First-principles data

[ωB97M-V/C-PCM//B3LYP-D4] the aqueous cleavage of the Ge-H bond of GeH(SiH3)(OH)-H (a cluster model of SiGe) by F⁻, 3 further explicit waters, etchant at 1 mol/L, associative path (remark: this method missed its lab check): Gibbs energy of the reactant complex relative to the separated reactants (25 °C) = 25.6 kJ/mol, Gibbs energy of the first intermediate relative to the separated reactants (adduct, 25 °C) = 35.5 kJ/mol, Gibbs energy of the second intermediate relative to the separated reactants (with the bond broken and a new group on the center, 25 °C) = 139.8 kJ/mol, Gibbs energy of the third transition state relative to the separated reactants (H transfer, 25 °C) = 143.2 kJ/mol, Gibbs energy of the product complex relative to the separated reactants (25 °C) = 13.9 kJ/mol
[ωB97M-V/C-PCM//B3LYP-D4] aqueous cleavage of the Si-O bond of Si(C2H5)(OH)2-OSiH3 (a cluster model of a low-k film or a silane's monolayer) by HF with H3O⁺, 1 M pre-complexed etchant, +3 explicit H2O, associative route (remark: this method missed its lab check): Gibbs energy of the reactant complex relative to the separated reactants (25 °C) = 13.6 kJ/mol, Gibbs energy of the first transition state relative to the separated reactants (Si-F forms and 3 H transfers, 25 °C) = 62.8 kJ/mol, Gibbs energy of the first intermediate relative to the separated reactants (adduct, 25 °C) = 27.6 kJ/mol, Gibbs energy of the second transition state relative to the separated reactants (H transfer, 25 °C) = 52.0 kJ/mol, Gibbs energy of the second intermediate relative to the separated reactants (adduct, 25 °C) = 35.4 kJ/mol, Gibbs energy of the third transition state relative to the separated reactants (Si-O breaks and H transfer, 25 °C) = 44.9 kJ/mol
[ωB97M-V/C-PCM//B3LYP-D4] Ga-As bond breaking by acid hydrolysis (H3O⁺, aqueous) in the Ga(OH)2(H2O)-AsH2 cluster model of GaAs, microsolvated by 4 additional H2O, c(etchant) = 1 mol/L, bond hydrolysis (remark: this method missed its lab check; includes the metal's uptake of water; the metal may hold too few waters): Gibbs energy of the reactant complex relative to the separated reactants (25 °C) = -38.6 kJ/mol, Gibbs energy of the first transition state relative to the separated reactants (3 H transfers, 25 °C) = 54.1 kJ/mol, Gibbs energy of the intermediate relative to the separated reactants (with the bond whole and no new group other than water on the metal, 25 °C) = 12.4 kJ/mol, Gibbs energy of the product complex relative to the separated reactants (25 °C) = 13.4 kJ/mol
[r2SCAN-D4/SMD//B3LYP-D4] Si–Ge bond oxidation by peracetic acid in water (Si(GeH3)3–GeH3 cluster model of SiGe), oxidation by a one-step mechanism, 1 mol dm⁻³ etchant, 3 explicit water molecules added (remark: this method missed its lab check): Gibbs energy of the reactant complex relative to the separated reactants (25 °C) = 22.6 kJ/mol, Gibbs energy of the transition state relative to the separated reactants (Si-O forms, Ge-O forms, Si-Ge breaks, O-O breaks and H transfer, 25 °C) = 89.2 kJ/mol, Gibbs energy of the product complex relative to the separated reactants (25 °C) = -365.2 kJ/mol
[ωB97M-V/SMD//B3LYP-D4] the aqueous cleavage of the Si-N bond of SiF3-NHSiH3 (a cluster model of silicon nitride) by water (helped by F⁻), 3 further explicit waters, etchant at 1 mol/L, associative path (remark: this method missed its lab check): Gibbs energy of the reactant complex relative to the separated reactants (25 °C) = 17.3 kJ/mol, Gibbs energy of the first transition state relative to the separated reactants (Si-F forms, 25 °C) = 21.5 kJ/mol, Gibbs energy of the first intermediate relative to the separated reactants (adduct, 25 °C) = -33.7 kJ/mol, Gibbs energy of the second transition state relative to the separated reactants (Si-O forms, 25 °C) = -6.2 kJ/mol, Gibbs energy of the second intermediate relative to the separated reactants (adduct, 25 °C) = -8.3 kJ/mol, Gibbs energy of the third transition state relative to the separated reactants (2 H transfers, 25 °C) = 8.1 kJ/mol
[LC-ωPBE-D3(BJ)/SMD//B3LYP-D4] aqueous cleavage of the Ge-O bond of GeF3-OSiH3 (a cluster model of SiGe's oxide) by H2O2 (keeping its O-O bond), 3 additional explicit water molecules, 1 M etchant, associative mechanism (remark: this method missed its lab check): Gibbs energy of the reactant complex relative to the separated reactants (25 °C) = 36.4 kJ/mol, Gibbs energy of the first intermediate relative to the separated reactants (adduct, 25 °C) = -4.8 kJ/mol, Gibbs energy of the second transition state relative to the separated reactants (Ge-O forms, 25 °C) = 4.4 kJ/mol, Gibbs energy of the second intermediate relative to the separated reactants (adduct, 25 °C) = -12.9 kJ/mol, Gibbs energy of the third intermediate relative to the separated reactants (adduct, 25 °C) = -17.5 kJ/mol, Gibbs energy of the fourth transition state relative to the separated reactants (Ge-O breaks, 25 °C) = 17.9 kJ/mol
[PBE0-D3(BJ)/SMD//B3LYP-D4] the aqueous oxidation of the Si-Ge bond of SiH-Ge at a corner of a ten-atom cage cut from silicon and capped with H, as on a (111) face, with Si elsewhere (a cluster model of SiGe) by H2O2, 3 further explicit waters, etchant at 1 mol/L, multistep oxidation (remark: this method missed its lab check): Gibbs energy of the reactant complex relative to the separated reactants (25 °C) = 28.0 kJ/mol, Gibbs energy of the intermediate relative to the separated reactants (adduct, 25 °C) = 95.1 kJ/mol, Gibbs energy of the second transition state relative to the separated reactants (Ge-O forms, Si-Ge breaks, O-O breaks and H transfer, 25 °C) = 123.2 kJ/mol, Gibbs energy of the product complex relative to the separated reactants (25 °C) = -356.4 kJ/mol
[r2SCAN-D4/SMD//B3LYP-D4] aqueous silicon–hydrogen bond oxidation in the Si(GeH3)2(SiH3)–H cluster model of SiGe with HO2⁻ as the oxidizing agent, reactants plus 3 explicit H2O, etchant conc. 1 M, multistep oxidative route (remark: this method missed its lab check): Gibbs energy of the reactant complex relative to the separated reactants (25 °C) = 28.8 kJ/mol, Gibbs energy of the first transition state relative to the separated reactants (Si-O forms, 25 °C) = 35.1 kJ/mol, Gibbs energy of the intermediate relative to the separated reactants (adduct, 25 °C) = 13.2 kJ/mol, Gibbs energy of the second transition state relative to the separated reactants (H-O forms, Si-H breaks and O-O breaks, 25 °C) = 48.1 kJ/mol, Gibbs energy of the product complex relative to the separated reactants (25 °C) = -407.2 kJ/mol
[ωB97M-V/SMD//B3LYP-D4] cleavage of the SiF-Si backbond by HF2⁻ in water at a corner of the H-capped Si10 cage model of Si(111), 3 additional explicit water molecules, 1 M etchant, associative mechanism (remark: this method missed its lab check): Gibbs energy of the reactant complex relative to the separated reactants (25 °C) = 30.2 kJ/mol, Gibbs energy of the first transition state relative to the separated reactants (Si-F forms, 25 °C) = 42.0 kJ/mol, Gibbs energy of the first intermediate relative to the separated reactants (adduct, 25 °C) = 32.4 kJ/mol, Gibbs energy of the second intermediate relative to the separated reactants (with the bond broken and a new group on the center, 25 °C) = 59.0 kJ/mol, Gibbs energy of the third transition state relative to the separated reactants (2 H transfers, 25 °C) = 84.2 kJ/mol, Gibbs energy of the product complex relative to the separated reactants (25 °C) = -90.5 kJ/mol
[PBE0-D3(BJ)/SMD//B3LYP-D4] aqueous cleavage of the As-O bond of As(OH)2-OAs(OH)2 (a cluster model of the native oxide of a III-V compound of As) by HCl, reactants plus 3 explicit H2O, preformed etchant complex conc. 1 M, direct non-adduct route (remark: this method missed its lab check): Gibbs energy of the reactant complex relative to the separated reactants (25 °C) = 7.7 kJ/mol, Gibbs energy of the transition state relative to the separated reactants (As-Cl forms, As-O breaks and H transfer, 25 °C) = 44.9 kJ/mol, Gibbs energy of the product complex relative to the separated reactants (25 °C) = 5.3 kJ/mol
[ωB97M-V/SMD//B3LYP-D4] aqueous cleavage of the In-O bond of In(OH)2(H2O)-OZn(OH)(H2O)2 (a cluster model of an oxide of In, Ga, Zn or Sn, such as IGZO or ITO) by acid hydrolysis with H3O⁺, microsolvated by 3 additional H2O, c(etchant) = 1 mol/L, bond hydrolysis (remark: this method missed its lab check; includes the metal's uptake of water; the metal may hold too few waters; forms with a further bridge, which can be much lower, were left out): Gibbs energy of the reactant complex relative to the separated reactants (25 °C) = -46.4 kJ/mol, Gibbs energy of the transition state relative to the separated reactants (In-O breaks, 25 °C) = 2.2 kJ/mol, Gibbs energy of the product complex relative to the separated reactants (25 °C) = -19.2 kJ/mol
[ωB97M-V/C-PCM//B3LYP-D4] OH⁻ attack on a Sn(OH)3-OSn(OH)3 cluster representing SnO2 with Sn–O bond rupture in aqueous medium, 1 further explicit water, etchant at 1 mol/L, hydrolysis (remark: this method missed its lab check; includes the metal's uptake of water; the metal may hold too few waters; with so few waters the separated reactants lie too high, so the etchant seems too reactive; forms with a further bridge, which can be much lower, were left out): Gibbs energy of the reactant complex relative to the separated reactants (25 °C) = -172.5 kJ/mol, Gibbs energy of the transition state relative to the separated reactants (Sn-O breaks, 25 °C) = -125.1 kJ/mol, Gibbs energy of the product complex relative to the separated reactants (25 °C) = -123.8 kJ/mol
[ωB97M-V/SMD//B3LYP-D4] the aqueous cleavage of the Si-O bond of SiF3-OSO2OH (a cluster model of SiO2 in sulfuric acid) by HF with H3O⁺, 3 further explicit waters, etchant at 1 mol/L, its parts already together, associative path (remark: this method missed its lab check): Gibbs energy of the reactant complex relative to the separated reactants (25 °C) = -5.4 kJ/mol, Gibbs energy of the first transition state relative to the separated reactants (Si-F forms and H transfer, 25 °C) = 11.0 kJ/mol, Gibbs energy of the intermediate relative to the separated reactants (adduct, 25 °C) = -21.5 kJ/mol, Gibbs energy of the product complex relative to the separated reactants (25 °C) = -35.3 kJ/mol
[LC-ωPBE-D3(BJ)/SMD//B3LYP-D4] H2PO4⁻-assisted Si–O hydrolysis step in the aqueous etching of SiO2 (modeled by the Si(OH)3-OSiH3 cluster), 3 additional explicit water molecules, 1 M etchant, associative mechanism (remark: this method missed its lab check): Gibbs energy of the reactant complex relative to the separated reactants (25 °C) = 10.7 kJ/mol, Gibbs energy of the first transition state relative to the separated reactants (Si-O forms, 25 °C) = 52.2 kJ/mol, Gibbs energy of the first intermediate relative to the separated reactants (adduct, 25 °C) = 40.8 kJ/mol, Gibbs energy of the second transition state relative to the separated reactants (H transfer, 25 °C) = 49.4 kJ/mol, Gibbs energy of the second intermediate relative to the separated reactants (adduct, 25 °C) = 49.2 kJ/mol, Gibbs energy of the third transition state relative to the separated reactants (Si-O breaks and H transfer, 25 °C) = 52.9 kJ/mol
[r2SCAN-D4/SMD//B3LYP-D4] hydrolysis of the In–N bond in the InN cluster model In(OH)F(H2O)-NHIn(OH)2(H2O) by H2O in aqueous solution, neat H₂O, hydrolytic route, 3 added explicit H₂O (remark: this method missed its lab check; includes the metal's uptake of water; the metal may hold too few waters; forms with a further bridge, which can be much lower, were left out): Gibbs energy of the reactant complex relative to the separated reactants (25 °C) = -46.6 kJ/mol, Gibbs energy of the transition state relative to the separated reactants (In-N breaks, 25 °C) = 20.7 kJ/mol, Gibbs energy of the product complex relative to the separated reactants (25 °C) = -67.8 kJ/mol
[LC-ωPBE-D3(BJ)/SMD//B3LYP-D4] Si-O bond breaking by HF(aq) plus H3O⁺(aq) in SiO2 modeled as a SiF3-OSiF3 cluster, 1 M pre-complexed etchant, +3 explicit H2O, associative route (remark: this method missed its lab check): Gibbs energy of the reactant complex relative to the separated reactants (25 °C) = 38.6 kJ/mol, Gibbs energy of the first intermediate relative to the separated reactants (adduct, 25 °C) = 20.1 kJ/mol, Gibbs energy of the second transition state relative to the separated reactants (Si-O forms, 25 °C) = 31.6 kJ/mol, Gibbs energy of the second intermediate relative to the separated reactants (adduct, 25 °C) = 20.5 kJ/mol, Gibbs energy of the third transition state relative to the separated reactants (H transfer, 25 °C) = 36.9 kJ/mol, Gibbs energy of the third intermediate relative to the separated reactants (adduct, 25 °C) = 29.6 kJ/mol
[LC-ωPBE-D3(BJ)/SMD//B3LYP-D4] Ge–Si bond oxidation in Ge(SiH3)F2-SiH3 (SiGe model cluster) by aqueous HO2⁻, reactants plus 3 explicit H2O, etchant conc. 1 M, multistep oxidative route (remark: this method missed its lab check): Gibbs energy of the reactant complex relative to the separated reactants (25 °C) = 12.7 kJ/mol, Gibbs energy of the first intermediate relative to the separated reactants (adduct, 25 °C) = -26.7 kJ/mol, Gibbs energy of the second transition state relative to the separated reactants (Si-O forms, Ge-Si breaks and Ge-O breaks, 25 °C) = 32.4 kJ/mol, Gibbs energy of the second intermediate relative to the separated reactants (with the bond broken and nothing in its place, 25 °C) = -18.4 kJ/mol, Gibbs energy of the third transition state relative to the separated reactants (Ge-O forms and O-O breaks, 25 °C) = 38.6 kJ/mol, Gibbs energy of the product complex relative to the separated reactants (25 °C) = -498.7 kJ/mol
[ωB97M-V/SMD//B3LYP-D4] the aqueous cleavage of the Si-N bond of Si(CH3)(OH)2-NHSiH3 (a cluster model of SiCN) by F⁻, 3 further explicit waters, etchant at 1 mol/L, associative path (remark: this method missed its lab check): Gibbs energy of the reactant complex relative to the separated reactants (25 °C) = 23.8 kJ/mol, Gibbs energy of the first transition state relative to the separated reactants (Si-F forms, 25 °C) = 53.9 kJ/mol, Gibbs energy of the first intermediate relative to the separated reactants (adduct, 25 °C) = 48.0 kJ/mol, Gibbs energy of the second transition state relative to the separated reactants (H transfer, 25 °C) = 78.2 kJ/mol, Gibbs energy of the second intermediate relative to the separated reactants (adduct, 25 °C) = 68.8 kJ/mol, Gibbs energy of the product complex relative to the separated reactants (25 °C) = 1.4 kJ/mol
[LC-ωPBE-D3(BJ)/SMD//B3LYP-D4] aqueous cleavage of the Si-O bond of SiH(SiH3)2-OH (a cluster model of silicon) by F⁻, 3 additional explicit water molecules, 1 M etchant, associative mechanism (remark: this method missed its lab check): Gibbs energy of the reactant complex relative to the separated reactants (25 °C) = 23.7 kJ/mol, Gibbs energy of the first transition state relative to the separated reactants (Si-F forms, 25 °C) = 52.0 kJ/mol, Gibbs energy of the intermediate relative to the separated reactants (adduct, 25 °C) = 41.5 kJ/mol, Gibbs energy of the second transition state relative to the separated reactants (Si-O breaks and 2 H transfers, 25 °C) = 89.4 kJ/mol, Gibbs energy of the product complex relative to the separated reactants (25 °C) = 39.9 kJ/mol
[PBE0-D3(BJ)/SMD//B3LYP-D4] aqueous hydrolysis of [B(OH)2F-F]⁻ at its B–F bond with the help of HF, 3 additional explicit water molecules, 1 M etchant, dissociative pathway (remark: this method missed its lab check): Gibbs energy of the reactant complex relative to the separated reactants (25 °C) = 11.4 kJ/mol, Gibbs energy of the first transition state relative to the separated reactants (B-F breaks and H transfer, 25 °C) = 59.0 kJ/mol, Gibbs energy of the intermediate relative to the separated reactants (with the bond broken and nothing in its place, 25 °C) = 29.9 kJ/mol, Gibbs energy of the second transition state relative to the separated reactants (B-O forms and H transfer, 25 °C) = 47.2 kJ/mol, Gibbs energy of the product complex relative to the separated reactants (25 °C) = 31.1 kJ/mol
[ωB97M-V/C-PCM//B3LYP-D4] wet-chemical oxidation by aqueous H2O2 of the Si-Si bond of SiH(OH)-Si on a Si(100)-like edge of a 10-atom Si cage cluster passivated with H, reactants plus 3 explicit H2O, etchant conc. 1 M, multistep oxidative route (remark: this method missed its lab check): Gibbs energy of the reactant complex relative to the separated reactants (25 °C) = 24.8 kJ/mol, Gibbs energy of the first intermediate relative to the separated reactants (adduct, 25 °C) = 77.6 kJ/mol, Gibbs energy of the second transition state relative to the separated reactants (H transfer, 25 °C) = 77.6 kJ/mol, Gibbs energy of the second intermediate relative to the separated reactants (adduct, 25 °C) = 71.2 kJ/mol, Gibbs energy of the third transition state relative to the separated reactants (Si-O forms, Si-Si breaks, O-O breaks and 3 H transfers, 25 °C) = 85.1 kJ/mol, Gibbs energy of the product complex relative to the separated reactants (25 °C) = -485.6 kJ/mol
[LC-ωPBE-D3(BJ)/SMD//B3LYP-D4] the aqueous cleavage of the Si-Si bond of SiH3-SiH3 (a cluster model of silicon) by HO2⁻ (keeping its O-O bond), 3 further explicit waters, etchant at 1 mol/L, associative path (remark: this method missed its lab check): Gibbs energy of the reactant complex relative to the separated reactants (25 °C) = 29.5 kJ/mol, Gibbs energy of the first transition state relative to the separated reactants (Si-O forms, 25 °C) = 33.2 kJ/mol, Gibbs energy of the first intermediate relative to the separated reactants (adduct, 25 °C) = 26.3 kJ/mol, Gibbs energy of the second intermediate relative to the separated reactants (with the bond broken and a new group on the center, 25 °C) = 65.6 kJ/mol, Gibbs energy of the third transition state relative to the separated reactants (2 H transfers, 25 °C) = 75.2 kJ/mol, Gibbs energy of the product complex relative to the separated reactants (25 °C) = -54.3 kJ/mol
[PBE0-D3(BJ)/SMD//B3LYP-D4] HF-mediated Si–Ge bond scission in the SiGe model cluster SiH(SiH3)2-GeH3 in water, 3 additional explicit water molecules, 1 M etchant, associative mechanism (remark: this method missed its lab check): Gibbs energy of the reactant complex relative to the separated reactants (25 °C) = 29.8 kJ/mol, Gibbs energy of the first intermediate relative to the separated reactants (adduct, 25 °C) = 80.5 kJ/mol, Gibbs energy of the second intermediate relative to the separated reactants (with the bond broken and a new group on the center, 25 °C) = 110.2 kJ/mol, Gibbs energy of the product complex relative to the separated reactants (25 °C) = -0.2 kJ/mol
[LC-ωPBE-D3(BJ)/SMD//B3LYP-D4] aqueous cleavage of the Si-B bond of SiH2(OH)-BH3⁻ (a cluster model of boron-doped silicon) by OH⁻, direct reaction in 1 M etchant without forming an adduct, 3 extra explicit solvent waters (remark: this method missed its lab check; continuum solvation is poor at so high a charge): Gibbs energy of the reactant complex relative to the separated reactants (25 °C) = 29.1 kJ/mol, Gibbs energy of the first transition state relative to the separated reactants (H transfer, 25 °C) = 160.0 kJ/mol, Gibbs energy of the intermediate relative to the separated reactants (with the bond whole, 25 °C) = 83.6 kJ/mol, Gibbs energy of the second transition state relative to the separated reactants (Si-O forms, Si-B breaks and H transfer, 25 °C) = 99.5 kJ/mol, Gibbs energy of the product complex relative to the separated reactants (25 °C) = -86.1 kJ/mol
[ωB97M-V/SMD//B3LYP-D4] the aqueous cleavage of the Si-C bond of Si(OH)3-CH2SiH3 (a cluster model of SiC or SiCO) by HF, no further explicit waters, etchant at 1 mol/L, associative path (remark: this method missed its lab check): Gibbs energy of the reactant complex relative to the separated reactants (25 °C) = 5.3 kJ/mol, Gibbs energy of the first transition state relative to the separated reactants (Si-F forms and H transfer, 25 °C) = 97.3 kJ/mol, Gibbs energy of the intermediate relative to the separated reactants (adduct, 25 °C) = 50.6 kJ/mol, Gibbs energy of the second transition state relative to the separated reactants (Si-C breaks and H transfer, 25 °C) = 156.1 kJ/mol, Gibbs energy of the product complex relative to the separated reactants (25 °C) = -101.3 kJ/mol
[ωB97M-V/C-PCM//B3LYP-D4] aqueous Si-N scission of Si(OH)3-NHSiH3 (SiN cluster model) by 2 HF, 1 M pre-complexed etchant, +3 explicit H2O, associative route (remark: this method missed its lab check): Gibbs energy of the reactant complex relative to the separated reactants (25 °C) = 22.0 kJ/mol, Gibbs energy of the first transition state relative to the separated reactants (Si-F forms and H transfer, 25 °C) = 34.5 kJ/mol, Gibbs energy of the intermediate relative to the separated reactants (adduct, 25 °C) = -6.6 kJ/mol, Gibbs energy of the second transition state relative to the separated reactants (Si-N breaks, 25 °C) = -0.6 kJ/mol, Gibbs energy of the product complex relative to the separated reactants (25 °C) = -55.8 kJ/mol
[PBE0-D3(BJ)/SMD//B3LYP-D4] Ge–H bond oxidation in GeH(GeH3)(OH)-H (germanium cluster model) by aqueous H2O2, oxidation by a one-step mechanism, 1 mol dm⁻³ etchant, 3 explicit water molecules added (remark: this method missed its lab check): Gibbs energy of the reactant complex relative to the separated reactants (25 °C) = 18.4 kJ/mol, Gibbs energy of the transition state relative to the separated reactants (Ge-O forms, H-O forms, Ge-H breaks, O-O breaks and 4 H transfers, 25 °C) = 123.4 kJ/mol, Gibbs energy of the product complex relative to the separated reactants (25 °C) = -363.7 kJ/mol
[r2SCAN-D4/SMD//B3LYP-D4] aqueous-phase Si–N bond cleavage by H2O in the silicon nitride model cluster Si(OH)3-NHSiH3, 3 additional explicit water molecules, pure water, associative mechanism (remark: this method missed its lab check): Gibbs energy of the reactant complex relative to the separated reactants (25 °C) = 6.3 kJ/mol, Gibbs energy of the first transition state relative to the separated reactants (Si-O forms and 2 H transfers, 25 °C) = 73.3 kJ/mol, Gibbs energy of the intermediate relative to the separated reactants (adduct, 25 °C) = 22.3 kJ/mol, Gibbs energy of the product complex relative to the separated reactants (25 °C) = -28.7 kJ/mol
[ωB97M-V/SMD//B3LYP-D4] the aqueous cleavage of the Si-N bond of Si(NH2)3-NHSiH3 (a cluster model of silicon nitride) by HF with acetic acid, 3 further explicit waters, etchant at 1 mol/L, its parts already together, associative path (remark: this method missed its lab check): Gibbs energy of the reactant complex relative to the separated reactants (25 °C) = -13.1 kJ/mol, Gibbs energy of the first transition state relative to the separated reactants (Si-F forms, 25 °C) = -1.7 kJ/mol, Gibbs energy of the first intermediate relative to the separated reactants (adduct, 25 °C) = -57.1 kJ/mol, Gibbs energy of the second transition state relative to the separated reactants (H transfer, 25 °C) = -38.6 kJ/mol, Gibbs energy of the second intermediate relative to the separated reactants (adduct, 25 °C) = -48.6 kJ/mol, Gibbs energy of the third transition state relative to the separated reactants (Si-N breaks, 25 °C) = -27.2 kJ/mol
[ωB97M-V/SMD//B3LYP-D4] aqueous cleavage of the Sn-O bond of Sn(OH)3-OGa(OH)2(H2O) (a cluster model of an oxide of In, Ga, Zn or Sn, such as IGZO or ITO) by HF2⁻, 3 added explicit waters, c(etchant) = 1 mol/L, via initial addition of the new group to the metal (remark: this method missed its lab check; includes the metal's uptake of water; the metal may hold too few waters; forms with a further bridge, which can be much lower, were left out): Gibbs energy of the reactant complex relative to the separated reactants (25 °C) = -58.0 kJ/mol, Gibbs energy of the first transition state relative to the separated reactants (Sn-F forms, 25 °C) = -16.7 kJ/mol, Gibbs energy of the intermediate relative to the separated reactants (with the bond whole and a new group other than water on the metal, 25 °C) = -87.0 kJ/mol, Gibbs energy of the second transition state relative to the separated reactants (Sn-O breaks, 25 °C) = -43.3 kJ/mol, Gibbs energy of the product complex relative to the separated reactants (25 °C) = -99.9 kJ/mol
[LC-ωPBE-D3(BJ)/SMD//B3LYP-D4] hydrolytic cleavage of the Si–N bond of Si(OH)2-NH in the cyclic silicon nitride cluster Si(OH)2NH(SiH2NH)2 by aqueous acid (H3O⁺), 3 additional explicit water molecules, 1 M etchant, associative mechanism (remark: this method missed its lab check): Gibbs energy of the reactant complex relative to the separated reactants (25 °C) = 19.0 kJ/mol, Gibbs energy of the first transition state relative to the separated reactants (Si-O forms, 25 °C) = 36.9 kJ/mol, Gibbs energy of the first intermediate relative to the separated reactants (adduct, 25 °C) = 24.4 kJ/mol, Gibbs energy of the second intermediate relative to the separated reactants (adduct, 25 °C) = 43.2 kJ/mol, Gibbs energy of the product complex relative to the separated reactants (25 °C) = -44.9 kJ/mol
[ωB97M-V/SMD//B3LYP-D4] the aqueous cleavage of the Si-O bond of Si(OSiH3)2(CH3)-OSiH3 (a cluster model of a low-k organosilicate) by F⁻, 3 further explicit waters, etchant at 1 mol/L, associative path (remark: this method missed its lab check): Gibbs energy of the reactant complex relative to the separated reactants (25 °C) = 44.5 kJ/mol, Gibbs energy of the first transition state relative to the separated reactants (Si-F forms, 25 °C) = 55.0 kJ/mol, Gibbs energy of the intermediate relative to the separated reactants (adduct, 25 °C) = 46.2 kJ/mol, Gibbs energy of the second transition state relative to the separated reactants (Si-O breaks, 25 °C) = 79.4 kJ/mol, Gibbs energy of the product complex relative to the separated reactants (25 °C) = 62.7 kJ/mol